Formula & Space group & System & Functional & Result & experimental value \\
\hline
weberite-type cadmium pyroantimonate & - & - & r²SCAN+rVV10 & net moment 0.0 μB per atom & - \\
K$_2$VO$_6$P & P2$_1$2$_1$2, No. 18 & - & r2SCAN & energy of formation -2.5 eV per atom & - \\
Pb$_2$TlBrCl$_6$ & P2$_1$/m, No. 11 & - & DD-r²SCANH with spin-orbit coupling & excess of the least direct gap over the band gap by DD-r2SCANH 0.00 eV & - \\
NeAs$_4$XeO$_6$ & Cm, No. 8 & (010)-oriented surface & r²SCAN+rVV10 & semilocal ionisation energy 6.36 eV; semilocal electron affinity 1.70 eV & - \\
4H-SiC grown at T = 1750 °C with anion share 0.8 and doped with Al to 10^19.65 cm^-3 & - & - & VASP (PBEsol) & log10 of the holes per cm³ 18.92; log10 of the compensating charge per cm³ 14.78; supersaturation -0.500 eV & - \\
bismuth cobaltate & Pnma, No. 62 & - & r²SCAN+U & largest atomic moment 2.90 μB; magnetisation 0.00 T; lead of parallel spins over the best other order -40 meV per magnetic atom & BiCoO3 (tetragonal perovskite, P4mm): ordered moment 3.24 μB (for Co, 5 K, neutron powder diffraction) \\
Cu: the Cu(100) surface with 2 Cu and 1 Si added, structure 2576bc & - & - & our DFT code (PBEsol) & energy from the start -0.41 eV & - \\
La$_2$CaS$_3$F$_2$ & I4/mmm, No. 139 & (114)-oriented surface & r2SCAN & surface energy 0.7 J/m² & - \\
caesium hexafluoroplatinate(IV) & P$\bar{3}$m1, No. 164 & - & PBE0 & net moment 0.0 μB per atom & - \\
ZnThPN & R$\bar{3}$m, No. 166 & (0001)-oriented surface & DD-RSH-CAM, with the vacuum from r²SCAN+rVV10 & ionisation energy by DD-RSH-CAM 5.01 eV; electron affinity by DD-RSH-CAM 3.07 eV & - \\
Heusler AlHfNi$_2$ & - & - & r2SCAN & calculated band gap 0.0 eV & band gap 0 eV (Heusler, a metal, no gap) \\
C_B(-1,0) C_B(-1,1) C_B(0,0) C_B(0,1) C_N(-1,-1) C_N(-1,0) C_N(0,-1) C_N(0,0) defect complex in hBN at strain ε = (+2%, +2%) & - & - & ΔSCF with r²SCAN (spin-purified singlet) & zero-phonon line 1.766 eV & - \\
MgSrS$_2$ & R$\bar{3}$m, No. 166 & - & HSE06 & calculated least direct gap 4.13 eV & - \\
Co$_4$W$_2$Rb$_3$As$_6$ & I4/mmm, No. 139 & (001)-oriented surface & r2SCAN & surface energy 0.4 J/m² & - \\
TaGaCa$_2$O$_6$ & P2$_1$/c, No. 14 & - & r2SCAN & shear modulus 97 GPa; Young's modulus 248 GPa & - \\
ordered In$_{0.5}$Al$_{0.5}$I$_2$ & I$\bar{4}$, No. 82 & - & HSE06 & calculated band gap 3.7 eV & - \\
GaAs:Zn (N_Zn = 10^19.6 cm⁻³, T$_{growth}$ = 1000 °C, anion share = 0.6) & - & - & VASP (PBEsol with hybrid band edges) & log10 of the solubility per cm³ 20.44; supersaturation -0.389 eV & - \\
PbLiF$_3$ & Amm2, No. 38 & - & r2SCAN & volume 12 Å³ per atom & - \\
lanthanum indium oxide & Imma, No. 74 & - & r2SCAN & bulk modulus 152 GPa & - \\
TlIrGe & P4/nmm, No. 129 & - & r²SCAN+rVV10 & volume 23 Å³ per atom & - \\
PbSi2O6 & P-31m & - & r2SCAN & density 6.83 g/cm³; energy above competing phases 66 meV/atom; cohesive energy 5.51 eV/atom & - \\
CsBe2F5 & P4132 & - & r2SCAN & energy of formation -3.4 eV per atom & - \\
C4A3 & I$\bar{4}$3m, No. 217 & - & r2SCAN & calculated least direct gap 4.54 eV & - \\
Bi$_3$Ba$_2$ & Immm, No. 71 & - & PBE & density 7.53 g/cm³; energy above competing phases -34 meV/atom; cohesive energy 3.06 eV/atom; states at Fermi level 0.49 per eV per atom & - \\
Rh$_7$Ba$_3$B$_6$ & F222, No. 22 & (101)-oriented surface & r2SCAN & work function 3.0 eV & - \\
CeRh & Cmcm & (111) surface & PBE & work function 3.2 eV & - \\
tetragonal zirconium oxide sulfide & - & - & r2SCAN & density 5.60 g/cm³; energy above competing phases 29 meV/atom; cohesive energy 6.60 eV/atom & ZrOS (phase not stated): density 4.87 g/cm³ \\
calcium–oxygen defect pair in the AlN lattice & - & - & VASP (HSE06 on PBE+U geometries) & level above the valence edge 0.7586 eV; log10 of the hole capture coefficient -7.64 cm³/s; radiative electron capture coefficient 2.30 10⁻¹³ cm³/s & - \\
TlGeS & P$\bar{3}$m1, No. 164 & - & r²SCAN+rVV10 & net moment 0.0 μB per atom & - \\
lithium yttrium tetrafluoride & I4$_1$/a, No. 88 & - & rVV10 & energy of formation -3.9 eV per atom & - \\
YI3 & R-3 & (0001) surface & r²SCAN+D4 & surface energy 0.1 J/m² & - \\
MoS2, doped with 10^19.3 cm⁻³ Nb, grown at 1100 °C with anion share 1 & - & - & VASP (PBEsol) & log10 of the holes per cm³ 18.78; log10 of the solubility per cm³ 20.89; supersaturation -0.964 eV & - \\